First-principles data

Y interstitial in a-WN, relaxation started from the biggest holes in the network, averaged over sites by r2SCAN (remark: not checked against measurements; a learned potential made the glass; the glass settled further at some sites) → solution energy (against bulk Y) -2.83 eV
single Mg impurity in hydrogenated a-SiC with 42% H, charge state +1, E_F at midgap, averaged over the lowest-energy site of each cell by HSE06 on r²SCAN geometries (remark: not checked against measurements; the glass is a bond-switching model; charge or spin leaves the guest in some cells) → solution energy (against a free Mg atom) 0.65 eV
cobalt monosilicide (CoSi) [P213], C bound to the Co vacancy, C uptake from CH4 with H2 evolution, at a site bordered by 2 Co and 4 Si, counting the cost of creating the vacancy by moving one Co to its elemental phase by PBEsol on rescaled r²SCAN geometries (remark: not checked against measurements) → solution energy (without zero-point energy) 6.34 eV, solution energy (with zero-point energy from r2SCAN) 5.79 eV
RhSi [Pnma], H trapped at a vacancy of Rh, H next to 1 Rh and 1 Si, including the vacancy's formation, H taken from H2 gas, removed Rh referred to the pure element by r2SCAN (remark: not checked against measurements) → solution energy (without zero-point energy) 3.10 eV, solution energy (with zero-point energy) 3.16 eV
Ni [Fm-3m], H trapped at a vacancy, ferromagnetic, H next to 5 Ni, including the vacancy's formation, H taken from H2 gas by r²SCAN on rescaled RPBE geometries (remark: not checked against measurements; this functional tends to overestimate metals' moments) → solution energy (without zero-point energy) 1.42 eV, solution energy (with zero-point energy from RPBE) 1.42 eV
dinickel silicide (Ni2Si) [Pnma], fluorine interstitial defect (F_i), energetically preferred site, F with 1 Si and 3 Ni neighbors, referenced to F2 gas by r²SCAN+rVV10 on rescaled r²SCAN geometries (remark: not checked against measurements) → solution energy (without zero-point energy) 1.03 eV, solution energy (with zero-point energy from r2SCAN) 1.06 eV
a-MgSiO3, one H2 molecule, most favorable site in one cell, center to nearest glass atom 2.13 Å before insertion, shortest contact after insertion 2.09 Å for H–Mg by r²SCAN on r²SCAN+rVV10 geometries (remark: not checked against measurements; a learned potential made the glass) → solution energy (from the free gas, negative if bound) 0.02 eV
interstitial K in OH-containing a-SiO2 at one OH group per six Si, charge state +1, E_F at midgap, averaged over the lowest-energy site of each cell by r²SCAN+rVV10 on r²SCAN geometries (remark: not checked against measurements; the glass is a bond-switching model) → solution energy (against bulk K) -2.92 eV, solution energy (against a free K atom) -3.84 eV
iridium oxide (IrO2) [P42/mnm], fluorine interstitial defect (F_i), most favorable position, F surrounded by 2 Ir and 6 O atoms, supplied by HF decomposition with H2 evolution by r²SCAN+rVV10 on rescaled r²SCAN geometries (remark: not checked against measurements) → solution energy (without zero-point energy) 4.51 eV, solution energy (with zero-point energy from r2SCAN) 4.47 eV
organosilicate glass (SiCOH) with two methyl groups to three Si (modelled as Si27C18O45H54), one CH4 molecule, at one cell's lowest site, centred 2.85 Å from the nearest atom of the undisturbed glass, closest contact H to H 2.64 Å by r²SCAN on r²SCAN+rVV10 geometries (remark: not checked against measurements; the glass is a bond-switching model) → solution energy (from the free gas, negative if bound) -0.09 eV
a-ZrO2, one Ne atom, most favorable site in one cell, center to nearest glass atom 2.38 Å before insertion, shortest contact after insertion 2.52 Å for Ne–Zr by r²SCAN on r²SCAN+rVV10 geometries (remark: not checked against measurements; a learned potential made the glass) → solution energy (from the free gas, negative if bound) 0.46 eV
Si28B6P4O75 model of BPSG with three B and two P for every 14 Si, one NO molecule, most favorable site in one cell, center to nearest glass atom 2.89 Å before insertion, shortest contact after insertion 2.78 Å for N–O by PBE0-D3(BJ) on r²SCAN+rVV10 geometries (remark: not checked against measurements; the glass is a bond-switching model; the search can miss sites where the gas takes an electron or reacts) → solution energy (from the free gas, negative if bound) -0.25 eV
Bi interstitial in a-TaN, relaxation started from the biggest holes in the network, averaged over sites by r2SCAN (remark: not checked against measurements; a learned potential made the glass) → solution energy (against bulk Bi) 2.44 eV
a-SiC:H with 42 at.% H (modeled as Si40C44H60), one triplet O2 molecule, most favorable site in one cell, center to nearest glass atom 2.24 Å before insertion, shortest contact after insertion 2.32 Å for O–H by rev-vdW-DF2 on r²SCAN+rVV10 geometries (remark: not checked against measurements; the glass is a bond-switching model; the search can miss sites where the gas takes an electron or reacts) → solution energy (from the free gas, negative if bound) -0.12 eV
dimolybdenum nitride (Mo2N) [I41/amd], aluminum interstitial defect (Al_i) by RPBE on r²SCAN geometries (remark: not checked against measurements; the host's order may not be its lowest; the perfect host can distort, which makes this less sure; the ideal crystal is unstable in this method; a lower, rearranged form of the interstitial may be missing; a lower, disordered structure isn't counted; it pushes an atom of N off its site) → solution energy (against bulk Al) 4.65 eV
Ti2AlN [P63/mmc], W on Al's site by PBEsol on r²SCAN geometries (remark: not checked against measurements) → solution energy (against bulk W and bulk Al) 1.70 eV